Formula  Space group  System  Theory  Remark  Result
Dy-substituted wurtzite AlN (4.17% cation-site substitution)  -  stress-free, one quasi-random Al46Dy2N48 cell  r2SCAN meta-GGA  not checked against measurements  unit-cell dimension a 3.136 Å; lattice constant c 5.012 Å
B-substituted wurtzite GaN (16.7% cation-site substitution)  -  (0001) film at 0% biaxial strain, one quasi-random Ga40B8N48 cell, uniform polarization reversal through the layered hexagonal structure  DFT (PBEsol)  not checked against measurements  transition-state energy for polarization switching, relative to the initial polar state 410.0 meV per formula unit; energy of the polarization-reversed state with respect to the starting state, for a fixed dopant arrangement 3.1 meV per formula unit
4H-SiC  -  Agᵢ  DD-RSH-CAM  a lower state may be missing; this method missed its lab check on levels  emission FWHM at 300 K for electron capture in charge state +2 0.47 eV
a regular Si-Si bond near the interface of nitrided SiO2 on Si(001)  -  1.2 Å into the Si from interface 1, total charge 0, reaction: Si-Si + HCl → Si-Cl + H-Si  r2SCAN meta-GGA  one path at one site in one model; not checked against measurements  energy difference between final and initial states, E_f − E_i 0.00 eV
amorphous Ta2O5 with 4.7 OH per nm²  -  HfCl4 adsorbed on a full inhibitor layer of trimethoxy(propyl)silane (bound by Si(nPr)(OMe)3 + H* → SiC5H13O2* + CH4O; 1.6 per nm²), less one molecule per cell,, 1.27 nm² cell  r2SCAN+rVV10  one patch of a glass that a learned potential made; the slab has a lower form  shortest distance from the molecule's Cl to the surface's H 2.05 Å; shortest distance from the molecule's Hf to the surface's O 2.28 Å; precursor Hf height above the top non-hydrogen atom of the undisturbed layer 0.3 Å; Bader charge of the adsorbate -0.07 e
splitting of CNC(CH₂)NC* into CH₂CNC* + CN* on the mixed cobalt/silicon-terminated CoSi(100) surface  -  -  optB88-vdW//rev-vdW-DF2  the same calculation in rev-vdW-DF2 missed its lab check  barrier height from the adsorbed reactant to the transition state 1.15 eV
MgO (110)  Fm3̄m  16.3 Å slab, relaxed in the 1×1 cell, cut between atomic planes 1.48 Å apart, with Mg and O outermost on both sides  r2SCAN meta-GGA  on a k-mesh that may miss the band edges  theoretical slab bandgap with surface states 2.74 eV
gaseous SiMe2(SiMe3)  -  name: dimethyl(trimethylsilyl)silicon  binary-encounter-Bethe (BEB) theory on Hartree-Fock orbitals with an ωB97M-V threshold  not checked against measurements  Maxwellian-averaged ionization rate coefficient at an electron temperature of 2 eV 1.1e-15 m³/s; Maxwellian-averaged ionization rate coefficient at an electron temperature of 3 eV 6.3e-15 m³/s; Maxwellian-averaged ionization rate coefficient at an electron temperature of 5 eV 3.4e-14 m³/s; Maxwellian-averaged ionization rate coefficient at an electron temperature of 10 eV 1.6e-13 m³/s
gas-phase reaction SnF4 + NH3 → SnF3(NH2) + HF  -  -  PBE0-D3(BJ)  not checked against measurements; the saddle lies below the separated products; the reactants first form a complex; the barrier from the reactants' complex may be much higher  apparent enthalpy barrier of the single step at 298 K, relative to infinitely separated reactants -13.0 kJ/mol; entropy of activation at 298 K and 1 bar (elementary step, from separated reactants) -139 J/(mol K)
WSi₂  I4/mmm  Ge_Si  r2SCAN meta-GGA  -  ΔV_rel, 225-site supercell 2.4 Å³; minimum interatomic distance between the defect atom and Si 2.61 Å; Bader net charge of the germanium atom forming the defect -0.19 e
a-HfO₂ with a surface OH coverage of 6.7 per nm²  -  (cyclopentadienyl)tris(dimethylamido)hafnium adsorbed on a full inhibitor layer of benzenethiol (bound by PhSH + OH* → C6H5S* + H2O; 4.2 per nm²), 1.19 nm² cell, gas at 10 Pa  transition-state theory on rev-vdW-DF2//r2SCAN+rVV10  not checked against measurements; one patch of a glass that a learned potential made; with estimated vibrations  log₁₀ of the equilibrium fractional surface coverage of the undissociated molecule at 250 °C, reactions excluded -9.0
CH₃N(CH)CH on Al/Rh-terminated RhAl(110)  -  -  RPBE//rev-vdW-DF2  the same calculation in rev-vdW-DF2 missed its lab check  E_form (ref. CH₄(g), NH₃(g), H₂(g)) 5.17 eV
gaseous MoF5(NH2)  -  name: amidopentafluoromolybdenum  binary-encounter-Bethe (BEB) theory on Hartree-Fock orbitals with an ωB97M-V threshold  not checked against measurements; Hartree-Fock's electronic state may differ from DFT's  total cross section for ionization by electron impact at 100 eV 9.96 Å²; total cross section for ionization by electron impact at 200 eV 9.31 Å²; total cross section for ionization by electron impact at 500 eV 6.23 Å²; total cross section for ionization by electron impact at 1000 eV 3.99 Å²
gas-phase dissociation Et2S2 → CH3CH2S + CH3CH2S  -  parent molecule: diethyl disulfide  B2GP-PLYP-D3(BJ)//ωB97X-D3(BJ)  not checked against measurements  bond dissociation energy D_0 2.69 eV
an extra Zn atom in amorphous In2O3  -  Fermi level at mid-gap  r2SCAN meta-GGA  not checked against measurements; a learned potential made the glass  minimum-energy charge state q 2 e
fluorinated anatase TiO2(001), with 4.7 terminal F per nm²  -  -  PBEsol ΔSCF on r2SCAN+rVV10 geometries  its lab check passed, but had no case like this; the real surface's full reconstruction is left out  O 1s core ionization energy at an interior site around 5 Å deep (from the vacuum level, calibrated to one experimental peak) 536.61 eV
periodic (110) heterostructure of rutile-structured TiO₂ and SiO₂  -  2 and 1 cation planes in turn, stress-free, space group Cmcm  r2SCAN+rVV10  not checked against measurements; functionals give different space groups; one mode may be slightly unstable  Si effective coordination number 5.5; maximum displacement of silicon atoms from their ideal sites 0.14 Å; maximum displacement of oxygen atoms from their ideal sites 0.15 Å
low-density amorphous InGaZnO₄ (4.75 g/cm³)  -  O atom (bonded to 3 In; 3.72 Å from the defect) at interstitial H (charge -1; as a hydroxyl; nearest metals Ga at 2.4 Å, Zn at 2.5 Å, In at 2.5 Å, Zn at 3.0 Å and In at 3.0 Å)  r2SCAN meta-GGA  such values missed their lab check; a learned potential made the glass; it may ionize in a larger cell; metals trap two of the electrons, and in HSE06 such forms are almost never as stable as charge +1  ¹⁷O quadrupolar coupling constant C_Q 4.49 MHz; electric-field-gradient (EFG) asymmetry η 0.32
reaction Ru(cymene)(chd)* + O* → Ru(cyclo[C(C(CH3)2)CHCHC(CH3)CHCH])(chd)* + OH* on Ru(0001)  -  chd: 1,3-cyclohexadiene, cymene: p-cymene  rev-vdW-DF2  this method missed its lab check  activation energy relative to the separately adsorbed reactants 1.41 eV
hydroxylated ZrO₂(1̄11) in the monoclinic phase, with 4.5 bridging OH/nm²  -  HfCl4 adsorbed, 1.33 nm² cell, gas at 10 Pa  transition-state theory on r2SCAN+rVV10  not checked against measurements; includes a rearrangement of the surface  log₁₀ of the equilibrium fractional surface coverage of the undissociated molecule at 250 °C, reactions excluded 0.0
CoSi₂ (111)  Fm3̄m  fluorite-type structure, 15.3 Å slab, relaxed in the 1×1 cell, cut between atomic planes 1.53 Å apart, with Si outermost on both sides, for the Si atom 1.42 Å below the outermost atom  r2SCAN meta-GGA  -  out-of-plane displacement Δz from the bulk site (positive outward) 0.00 Å; lateral displacement relative to the bulk-terminated position 0.00 Å; QTAIM atomic charge 0.62 e; closest Si-Co contact 2.302 Å
reaction Rh(hfac)(CO)2(g) + 1/2 Al(CH3)3(g) → Rh(s) + 1/2 Al(hfac)(CH3)2(g) + 1/2 Hhfac(g) + 1/4 C2H4(g) + 2 CO(g)  -  Hhfac: hexafluoroacetylacetone (enol), hfac: hexafluoroacetylacetonate  RPBE//rev-vdW-DF2  this method missed its lab check, putting depositions too far uphill  E_elec(products) − E_elec(reactants) 0.64 eV; free energy of reaction, ΔG_r, at 200 °C and a partial pressure of 1 bar for each gas -0.61 eV; free energy of reaction, ΔG_r, at 300 °C and a partial pressure of 1 bar for each gas -0.85 eV; free energy of reaction, ΔG_r, at 400 °C and a partial pressure of 1 bar for each gas -1.09 eV
one F atom replacing one O atom in amorphous In-Ga-Zn oxide (In:Ga:Zn atomic ratio 1:1:4)  -  charge +1, as a fluoride ion, with F bonded to Zn at 2.10 Å, Zn at 2.20 Å, Zn at 2.29 Å, Zn at 2.42 Å  r2SCAN meta-GGA  a learned potential made the glass  wavenumber of the highest harmonic normal mode of the defect in a frozen host 262 cm⁻¹; net Bader charge of that fluorine atom -0.81 e
khatyrkite (CuAl₂)  -  Cr_Al  DFT (PBEsol)  not checked against measurements  lowest principal value of the force dipole tensor (positive when it dilates the crystal) -4.1 eV; second-largest principal component of the elastic dipole tensor (positive if the defect expands the lattice) -2.2 eV; elastic dipole tensor, max. principal value (> 0 for expansion) -0.4 eV